Simulation summary

Hf$_3$S$_2$SeTe$_3$ in P31m by HSE06+D3(BJ) => calculated widest gap near the Fermi level 0.319 eV, calculated gap between filled and empty levels 0.319 eV
thallium platinum bromide (Tl$_2$PtBr$_4$) in P4/mmm by HSE => mean electron effective mass 0.59 m_e
Ti-Pd compound TiPd$_3$ in I4/mmm, neutral vacant palladium site (site 2 of 2), supercell size: 32 atoms by r²SCAN => density of states within about 0.4 eV of the Fermi level 0.581 states/eV per atom
Ba$_3$SeTe$_2$ in P$\bar{3}$m1 by HSE => calculated band gap 2.37 eV
Zn6AuCoPt8 in Cmmm by SevenNet-l3i5 (machine-learned potential) => volume 14.8 Å³/atom
In$_7$P$_2$As$_4$Sb in Cm, silicon substituting for indium (site 7 of 7), substitution level 1/21 by HSE => calculated gap between filled and empty levels 0.000 eV
magnesium platinum gallium germanide (Mg$_3$PtGa$_3$Ge$_2$) in P$\bar{6}$2m, (10$\bar{1}$0) facet, 5.8 Å slab by BEEF-vdW => work function 4.33 eV
Ta-Nb-Mo compound TaNb$_{14}$Mo in P4/mmm, neutral vacant niobium site (site 2 of 5), supercell size: 32 atoms by GGA-PBEsol => density of states within about 0.4 eV of the Fermi level 1.237 states/eV per atom